Simulation summary

triclinic ZnAl2SeS3 [P1], (1-10) surface plane, top layer a half-occupied layer of AlSeS, then ZnAlS2, from the bulk band edges
functional: r2SCAN meta-GGA
ionization potential: 7.23 eV

trigonal LaAgZnAs2 [P3m1], (11-20) surface plane, top layer LaAgZnAs2, then LaAgZnAs2, from the bulk band edges
functional: HSE06 hybrid DFT
ionization potential: 3.98 eV